When an As dopant on a Se site (10-fold site) in a sheet of PdTa$_2$S$_4$Se$_2$ (16.7% As doping) is calculated with r2SCAN, the density of states within about 0.4 eV of the Fermi level is 0.238 states/eV per atom.
We ran r2SCAN on C14 zirconium dialuminide in #194 and found that its density of states within about 0.4 eV of the Fermi level is 0.341 states/eV per atom.
When a neutral Co interstitial in CaCoAuAl9 in P-6m2 (24-atom cell) is calculated with PBEsol, the density of states within about 0.4 eV of the Fermi level is 0.328 states/eV per atom.
When an Al dopant on a Si site (site 6 of 6) in Si$_6$CGe$_5$ in #156 (substitution level 1/18) is calculated with PBE, the density of states within about 0.4 eV of the Fermi level is 0.112 states/eV per atom.
When a vanadium dopant on a Cr site in chromium disilicide in #139 (substitution level 1/9) is calculated with vdW-DF (remark: doubtful), the density of states within about 0.4 eV of the Fermi level is 0.216 states/eV per atom.
We ran PBEsol on a neutral Sn-on-In antisite (next to 10 In and 2 Sn) in In5Sn in R32 (under +2% of biaxial strain in the (0001) plane, 24-atom cell) and found that its density of states within about 0.4 eV of the Fermi level is 0.476 states/eV per atom.
We ran rev-vdW-DF2 on a neutral B vacancy in yttrium nickel borocarbide in #139 (30 atoms per supercell) and found that its density of states within about 0.4 eV of the Fermi level is 0.322 states/eV per atom.
When a neutral S vacancy (next to 2 Sn and 1 Ti) in TiSn$_3$S$_4$Se$_4$ in #12 (24 atoms per supercell) is calculated with PBEsol, the density of states within about 0.4 eV of the Fermi level is 0.222 states/eV per atom.
We ran PBE on PdPtSTe in #25 (remark: doubtful) and found that its density of states within about 0.4 eV of the Fermi level is 0.208 states/eV per atom.
When a Pb dopant on an In site in InGaSbAs in #160 (substitution level 1/7) is calculated with PBEsol (remark: doubtful), the density of states within about 0.4 eV of the Fermi level is 0.201 states/eV per atom.
We ran PBE on WAl$_{12}$ in #204 and found that its density of states within about 0.4 eV of the Fermi level is 0.315 states/eV per atom.
When a Nb dopant on a W site in TaWMo in #107 (11.1% Nb doping) is calculated with r2SCAN, the density of states within about 0.4 eV of the Fermi level is 0.440 states/eV per atom.
We ran PBEsol on a Ti dopant on a Sc site in ScCuSi in #157 (substitution level 1/9) and found that its density of states within about 0.4 eV of the Fermi level is 0.288 states/eV per atom.
We ran r2SCAN+rVV10 on a Br dopant on a Se site (next to 3 Ti) in TiSnSe$_4$ in #164 (substitution level 1/16) and found that its density of states within about 0.4 eV of the Fermi level is 0.236 states/eV per atom.
When Ti$_2$VTa$_2$C$_5$ in #166 is calculated with PBEsol, the density of states within about 0.4 eV of the Fermi level is 0.332 states/eV per atom.
We ran LDA on neutral Hf on the Ta site in HfTaCN in #160 (28 atoms per supercell) and found that its density of states within about 0.4 eV of the Fermi level is 0.274 states/eV per atom.
When a substitutional Co atom in manganese in #225 (substitution level 1/27) is calculated with PBEsol (remark: doubtful), the density of states within about 0.4 eV of the Fermi level is 1.445 states/eV per atom.
We ran PBEsol on B substituting for C in TiNbC2 in R-3m (12.5% B) and found that its density of states within about 0.4 eV of the Fermi level is 0.301 states/eV per atom.
We ran PBE on an As dopant on a Ge site in Ti$_3$Co$_3$Ge$_2$Si in #189 (25% As doping) and found that its density of states within about 0.4 eV of the Fermi level is 0.792 states/eV per atom and its spin polarisation near the Fermi level is 2.80 %.
We ran PBEsol on a P dopant on a C site (next to 6 Zr) in Al$_4$Zr$_3$C$_6$ in #166 (4.17% P doping) and found that its density of states within about 0.4 eV of the Fermi level is 0.151 states/eV per atom.
We ran PBE on W$_3$MoSi$_8$ in #65 and found that its density of states within about 0.4 eV of the Fermi level is 0.135 states/eV per atom.
When Zr$_2$Co$_2$In in #127 is calculated with SCAN, the density of states within about 0.4 eV of the Fermi level is 0.909 states/eV per atom.
We ran LDA on an Al dopant on a Cd site in Mg$_2$SnCdSe$_4$ in #123 (substitution level 1/4) and found that its density of states within about 0.4 eV of the Fermi level is 0.102 states/eV per atom.
We ran PBEsol on Re$_3$MoO$_{12}$ in #229 (remark: doubtful) and found that its density of states within about 0.4 eV of the Fermi level is 0.168 states/eV per atom.